r²SCAN+U predicts that F2MnO (I4/mcm) has a ΔE_f of -2.04 eV atom⁻¹. PBE+U predicts that Ag5Fe3O10Zn2 (C2/m) has a maximum on-site magnetic moment of 3.82 μ_B, a magnetization of 0.18 T, a magnitude of the spin polarization at the Fermi level of 28 % and a min(E_non-FM) − E_FM of -15 meV per magnetic atom. r²SCAN+D4 predicts that LiOH·H2O (C2/m) has a ρ_calc of 1.57 g/cm3 and a decomposition energy (negative if stable) of -20 meV atom⁻¹. Measurements on it find a density of 1.51 g/cm³ (293 K). r²SCAN predicts that Fe2NaSe2 (C2/m) has a maximum on-site magnetic moment of 3.02 μ_B, a magnetization of 0.00 T, a magnitude of the spin polarization at the Fermi level of 0.0 % and a min(E_non-FM) − E_FM of -19.8 meV per magnetic atom.